{"compound": "gallium nitride (GaN)", "space_group": "P6₃mc, #186", "system": "Be_Ga at a c-type screw threading dislocation, Burgers vector [0001], line along [0001], lowest core structure found, one defect per 10.4 Å of line", "method": "HSE06 on r2SCAN geometries", "remark": "the same calculation in r2SCAN missed its lab check in Si; the core shifts or is rebuilt, so it depends on the defects' spacing", "binding energy to the dislocation (positive = attractive) for a mid-gap Fermi level, charge state +1 at the core and -1 in the bulk [eV]": 1.98, "Eb to the dislocation (q = -1, Eb > 0 attractive) [eV]": 1.28}
{"compound": "indium phosphide (InP)", "space_group": "F4̄3m, #216", "system": "Mg_In substitutional defect at a 30° Shockley partial with In core, Burgers vector 1/6⟨112⟩, line along ⟨110⟩, glide plane (111), core structure: glide set, with its core atoms paired along the line, one defect per 16.7 Å of line", "method": "HSE06 on r2SCAN geometries", "remark": "the same calculation in r2SCAN missed its lab check in Si; includes the potential of a charged line, which depends on the cell", "Eb to the dislocation (Eb > 0 attractive), EF − E_VBM = 0.83 eV [eV]": 0.68, "Eb to the dislocation (Eb > 0 attractive), EF − E_VBM = 1.33 eV [eV]": 0.04}
{"compound": "silicon carbide (SiC)", "space_group": "F4̄3m, #216", "system": "Al_Si substitutional defect at a 30° Shockley partial with Si core, Burgers vector 1/6⟨112⟩, line along ⟨110⟩, glide plane (111), core structure: glide set, with its core atoms paired along the line, one defect per 12.3 Å of line", "method": "HSE06 on r2SCAN geometries", "remark": "the same calculation in r2SCAN missed its lab check in Si", "Eb to the dislocation (Eb > 0 attractive), EF − E_VBM = 0.77 eV [eV]": 1.68, "Eb to the dislocation (Eb > 0 attractive), EF − E_VBM = 2.23 eV [eV]": 0.44}
{"compound": "palladium (Pd)", "space_group": "Fm3̄m, #225", "system": "scandium replacing palladium at the pure edge (1/2)⟨110⟩ dislocation, Burgers vector 1/2⟨110⟩, line along ⟨112⟩, glide plane (111), one defect per 9.5 Å of line", "method": "DFT-PBEsol", "remark": "the same calculation in r2SCAN missed its lab check in other metals", "defect–dislocation binding energy, positive for attraction [eV]": 0.21}
{"compound": "gallium arsenide (GaAs)", "space_group": "F4̄3m, #216", "system": "Ga_As at the Ga core of the perfect 60° dislocation, Burgers vector 1/2⟨110⟩, line along ⟨110⟩, glide plane (111), core structure: glide set, with a 5/7 ring and a single period, one defect per 16.0 Å of line", "method": "DFT-r2SCAN", "remark": "this method missed its lab check in Si; includes the potential of a charged line, which depends on the cell", "Eb to the dislocation (Eb > 0 attractive), EF − E_VBM = 0.16 eV [eV]": 1.12, "Eb to the dislocation (Eb > 0 attractive), EF − E_VBM = 0.72 eV [eV]": 1.14}
{"compound": "silicon (Si)", "space_group": "Fd3̄m, #227", "system": "interstitial Ti at the perfect screw dislocation, Burgers vector 1/2⟨110⟩, line along ⟨110⟩, core structure: glide set, reconstructed with a double period, one defect per 15.4 Å of line", "method": "dielectric-dependent r2SCAN hybrid on r2SCAN geometries", "remark": "the same calculation in r2SCAN missed its lab check", "Eb to the dislocation (q = +1, Eb > 0 attractive) [eV]": 0.42}
{"compound": "Pt", "space_group": "Fm-3m", "system": "In on Pt's site at the 1/2⟨110⟩ 60° dislocation, Burgers vector 1/2⟨110⟩, line along ⟨110⟩, glide plane (111), one defect per 8.3 Å of line", "method": "RPBE on PBEsol geometries", "remark": "the same calculation in r2SCAN missed its lab check in other metals", "defect–dislocation binding energy, positive for attraction [eV]": 0.39}
{"compound": "zinc oxide (ZnO)", "space_group": "P6₃mc, #186", "system": "Sn_Zn at a c-type screw threading dislocation, Burgers vector [0001], line along [0001], lowest core structure found, one defect per 10.4 Å of line", "method": "dielectric-dependent r2SCAN hybrid on r2SCAN geometries", "remark": "the same calculation in r2SCAN missed its lab check in Si; the core shifts or is rebuilt, so it depends on the defects' spacing", "Eb to the dislocation (q = +2, Eb > 0 attractive) [eV]": 1.14}
{"compound": "Ge", "space_group": "Fd-3m", "system": "C on Ge's site at the Lomer edge dislocation, Burgers vector 1/2⟨110⟩, line along ⟨110⟩, glide plane (001), core structure: 5/7 ring, one defect per 16.1 Å of line", "method": "DFT-r2SCAN", "remark": "this method missed its lab check in Si; the clean dislocation would itself be charged; the crystal between the cell's cores is strongly sheared", "Eb to the dislocation (q = 0, Eb > 0 attractive) [eV]": 1.57}
{"compound": "boron arsenide (BAs)", "space_group": "F4̄3m, #216", "system": "Au_B substitutional defect at a 90° Shockley partial with B core, Burgers vector 1/6⟨112⟩, line along ⟨110⟩, glide plane (111), core structure: glide set, with the double-period reconstruction, one defect per 13.5 Å of line", "method": "HSE06 on r2SCAN geometries", "remark": "the same calculation in r2SCAN missed its lab check in Si", "binding energy to the dislocation (positive = attractive) for a mid-gap Fermi level, charge state 0 at the core and -1 in the bulk [eV]": 2.10, "Eb to the dislocation (q = +1, Eb > 0 attractive) [eV]": 2.70, "Eb to the dislocation (q = 0, Eb > 0 attractive) [eV]": 2.32}
{"compound": "aluminum arsenide (AlAs)", "space_group": "F4̄3m, #216", "system": "In_Al substitutional defect at a 90° Shockley partial with Al core, Burgers vector 1/6⟨112⟩, line along ⟨110⟩, glide plane (111), core structure: glide set, with the double-period reconstruction, one defect per 16.1 Å of line", "method": "HSE06 on r2SCAN geometries", "remark": "the same calculation in r2SCAN missed its lab check in Si", "Eb to the dislocation (Eb > 0 attractive), EF − E_VBM = 0.94 eV [eV]": 0.34, "Eb to the dislocation (Eb > 0 attractive), EF − E_VBM = 1.68 eV [eV]": 0.30}
{"compound": "Ta", "space_group": "Im-3m", "system": "Sc on Ta's site at the 1/2⟨111⟩ edge dislocation, Burgers vector 1/2⟨111⟩, line along ⟨112⟩, glide plane (110), one defect per 8.0 Å of line", "method": "DFT-PBEsol", "remark": "the same calculation in r2SCAN missed its lab check", "defect–dislocation binding energy, positive for attraction [eV]": 0.68}
{"compound": "gallium antimonide (GaSb)", "space_group": "F4̄3m, #216", "system": "substitutional Si on the Ga site at the Sb-core 30° Shockley partial, Burgers vector 1/6⟨112⟩, line along ⟨110⟩, glide plane (111), core structure: glide set, with its core atoms paired along the line, one defect per 17.3 Å of line", "method": "HSE06 on r2SCAN geometries", "remark": "the same calculation in r2SCAN missed its lab check in Si; includes the potential of a charged line, which depends on the cell; an electronic state is unsure", "Eb to the dislocation (Eb > 0 attractive), EF − E_VBM = 0.1 eV [eV]": 0.06, "Eb to the dislocation (Eb > 0 attractive), EF − E_VBM = 0.65 eV [eV]": 0.39}
{"compound": "niobium (Nb)", "space_group": "Im3̄m, #229", "system": "indium replacing niobium at the pure edge (1/2)⟨111⟩ dislocation, Burgers vector 1/2⟨111⟩, line along ⟨112⟩, glide plane (110), one defect per 8.0 Å of line", "method": "r2SCAN on PBEsol geometries", "remark": "this method missed its lab check in other metals", "defect–dislocation binding energy, positive for attraction [eV]": 0.06}
{"compound": "Ir", "space_group": "Fm-3m", "system": "Y on Ir's site at the 1/2⟨110⟩ edge dislocation, Burgers vector 1/2⟨110⟩, line along ⟨112⟩, glide plane (111), one defect per 9.4 Å of line", "method": "RPBE on PBEsol geometries", "remark": "the same calculation in r2SCAN missed its lab check in other metals", "defect–dislocation binding energy, positive for attraction [eV]": 3.53}
{"compound": "tungsten (W)", "space_group": "Im3̄m, #229", "system": "Sc replacing W at a ⟨100⟩ dislocation of edge character, Burgers vector ⟨100⟩, line along ⟨011⟩, glide plane (011), one defect per 8.9 Å of line", "method": "r2SCAN on PBEsol geometries", "remark": "this method missed its lab check", "defect–dislocation binding energy, positive for attraction [eV]": 1.49}
{"compound": "Zr", "space_group": "P63/mmc", "system": "Au on Zr's site at the prismatic ⟨a⟩ edge dislocation, Burgers vector 1/3⟨11-20⟩, line along [0001], glide plane (1-100), one defect per 10.2 Å of line", "method": "DFT-PBEsol", "remark": "the same calculation in r2SCAN missed its lab check in other metals", "defect–dislocation binding energy, positive for attraction [eV]": 0.66}